Calculated properties

transition-state theory on optB88-vdW//r2SCAN+rVV10 run on clean tungsten (110) surface, reaction RuCp2 → C10H9Ru* + H* (by C-H scission; RuCp2 = bis(cyclopentadienyl)ruthenium), cell footprint 1.13 nm², gas pressure set to 10 Pa (remark: r2SCAN+rVV10 missed its lab check on sticking probabilities; crowded by its periodic images; the adsorbed molecule has a nearly broken bond; with estimated vibrations) finished: log10(net TOF / s⁻¹) at 150 °C, without competing reactions = 4.2, log10(net TOF / s⁻¹) at 250 °C, without competing reactions = 4.2, log10(net TOF / s⁻¹) at 350 °C, without competing reactions = 4.1, log10(net TOF / s⁻¹) at 450 °C, without competing reactions = 4.1